Computed values

a-InGaZnO (In:Ga:Zn = 1:3:6), Ga atom (bonded to 4 O; 3.38 Å from the defect) at interstitial H (charge -1; as H on metal; nearest metals Zn at 1.6 Å, In at 2.2 Å, Zn at 2.6 Å, Ga at 2.7 Å and Ga at 3.1 Å) / HSE06 on r2SCAN geometries (remark: such values missed their lab check; a learned potential made the glass; usually not the lowest form at this charge; includes a lasting rearrangement of the glass; the sign means little, as η is near 1) / gallium-71 quadrupolar coupling C_Q -14.7 MHz
rutile TiO2 codoped with 1 Pb_Ti and 2 Ta_Ti per 16 f.u., lowest arrangement found, stress-free, space group P1 / r2SCAN+rVV10 (remark: not checked against measurements; the rutile cell can't hold a distortion that may lower it) / greatest distance of any O atom from its ideal site 0.46 angstrom
SiHI2 adsorbed on the Si-terminated Mo3Si(110) surface precovered with 11.8 Si atoms/nm², 1.35 nm² cell / rev-vdW-DF2 / shortest bond from adsorbate Si to surface Si 2.33 angstrom / longest intra-adsorbate I-Si bond length 2.48 angstrom / Si–H bond length in the adsorbate 1.50 angstrom
non-crystalline SiO2 carrying 4.1 OH per nm² of surface, surface O atom (bonded to Si, and to Si of the adsorbate; 0.4 Å below the adsorbate-free surface's top heavy atom) beside the adsorbed product of the step O-H* + SiHMe(OEt)2 → O-SiHMe(OEt)* + EtOH, coverage 0.69 per nm² / r2SCAN ΔSCF on r2SCAN+rVV10 geometries (remark: its lab check passed, but had no case like this; one small patch, and a learned potential made the glass; the surface is metastable, as it has a lower form; the product may have lower forms) / O 1s binding energy (referenced to the vacuum level of the adsorbate-free surface, calibrated to one measured line) 537.93 eV / EB(O 1s) − EB(substrate O 1s) -0.27 eV / initial-state part of BE(O 1s) − BE(substrate O 1s) -0.32 eV / final-state (screening) contribution to the O 1s binding energy shift from the substrate line 0.05 eV
amorphous In-Ga-Zn oxide (In:Ga:Zn = 2:1:2), In atom (with a share of the trapped electrons; neighbours O at 2.12, 2.22 and 2.29 Å; nearest metal Ga at 2.73 Å; 1.62 Å from the defect) at an O vacancy holding one H (charge -1; as H on metal; the missing O was bonded to 2 In and 1 Ga; nearest metals Ga at 1.6 Å, In at 1.6 Å, In at 2.8 Å, Ga at 3.2 Å and Zn at 3.5 Å) / LAK on r2SCAN geometries (remark: such values missed their lab check, which had only other elements; a learned potential made the glass; it may ionize in a larger cell; metals trap two of the electrons, and in HSE06 such forms are almost never as stable as charge +1) / ¹¹⁵In nuclear quadrupole coupling constant (C_Q) -408 MHz / electric field gradient asymmetry parameter 0.21
P21/c-phase ZrO2 doped with magnesium (3.12% of cations), with oxygen vacancies on 1.56% of oxygen sites for charge compensation and on another 1.56% without compensation, stress-free, one quasi-random Zr31MgO62 cell / r2SCAN (remark: not checked against measurements) / relative energy with respect to the ferroelectric Pca2_1 phase -43.1 meV per formula unit
free-standing monolayer h-BN with a Stone-Wales defect and one adsorbed Re atom, at the transition state for passing through / r2SCAN+rVV10 / height above the mid-plane of the sheet -0.21 angstrom / Bader effective charge of Re, positive for electron loss 0.59 e / site-projected moment of Re (Hirshfeld scheme) 0.56 μ_B / total spin moment M_tot 1 μ_B / d_min(Re–N) 1.94 angstrom / d_min(Re–B) 1.96 angstrom
bare RuO2(110), ordered monolayer of the phosphonic acid C4H11O3P (R-PO(OH)2 → RPO3H* + H*, R = butyl, H* on a surface anion), 5.1 molecules per nm², 2 per cell / BEEF-vdW on rev-vdW-DF2 geometries (remark: this kind of calculation missed its lab check; r2SCAN+rVV10's magnetism here may be an artefact; such changes were mostly too negative; not every molecule is bonded to the surface; a proton has passed between the heads, so the equation gives their average form; without spin, though the layer may be magnetic) / WF shift vs. uncoated substrate -0.47 eV